First-principles data

| Compound | Symmetry | Theory | ΔHf [eV per atom] |
|---|---|---|---|
| SrNpBr6 | C2/m | r2SCAN+rVV10 | -1.89 |
| Ni2Pd3Pt2 | C2/m | r2SCAN | -0.05 |